crystal & space group & system & method & result \\
\hline
Ir₂Ni₅Ga & No. 69 & zinc incorporated on the gallium sublattice (Zn_Ga), 1 out of 4 & r2SCAN+SOC & density of electronic states g(E) within roughly 0.4 eV on either side of the Fermi level 1.244 states/eV per atom \\
SrRuGe3 & I4mm & Cu substituting for Ru, 1 in 5 & r²SCAN & density of electronic states g(E) within roughly 0.4 eV on either side of the Fermi level 0.433 states/eV per atom \\
HfZr₃Zn₂In₅ & No. 6 & - & rVV10 & density of electronic states g(E) within roughly 0.4 eV on either side of the Fermi level 0.471 states/eV per atom \\
Ba₄AgGe & No. 15 & - & HSE06 & density of electronic states g(E) within roughly 0.4 eV on either side of the Fermi level 0.740 states/eV per atom \\
YCuSi & No. 194 & - & PBEsol & density of electronic states g(E) within roughly 0.4 eV on either side of the Fermi level 0.449 states/eV per atom \\
Pt₂Pd₉Ag & No. 123 & neutral oxygen interstitial (Oᵢ), 24-site supercell & r²SCAN & density of electronic states g(E) within roughly 0.4 eV on either side of the Fermi level 1.324 states/eV per atom \\
A15 Mo₃Sn & - & gallium incorporated on the molybdenum sublattice (Ga_Mo), 1 out of 24 & HISS & density of electronic states g(E) within roughly 0.4 eV on either side of the Fermi level 0.422 states/eV per atom \\
HfZr2S2Te4 & Cm & - & LDA & density of electronic states g(E) within roughly 0.4 eV on either side of the Fermi level 0.293 states/eV per atom \\
YMn₂Si₂ & No. 139 & molybdenum incorporated on the manganese sublattice (Mo_Mn), 1 out of 10 & PBEsol & density of electronic states g(E) within roughly 0.4 eV on either side of the Fermi level 0.600 states/eV per atom; spin polarization ratio near the Fermi energy -1.08 %; total spin magnetic moment of the cell 15.26 μB; maximum site-projected spin moment 1.792 μB \\
Mo₅RuPtAl & No. 25 & silver incorporated on the platinum sublattice (Ag_Pt), 1 out of 4 & r2SCAN+rVV10 & density of electronic states g(E) within roughly 0.4 eV on either side of the Fermi level 0.576 states/eV per atom \\
TiAl₃ (titanium trialuminide) & No. 139 & mercury incorporated on the aluminum sublattice (Hg_Al) (site 1 of 5), with 8.33% mercury & vdW-DF-cx & density of electronic states g(E) within roughly 0.4 eV on either side of the Fermi level 0.437 states/eV per atom \\
WMoC & No. 164 & - & r2SCAN+SOC & density of electronic states g(E) within roughly 0.4 eV on either side of the Fermi level 0.476 states/eV per atom \\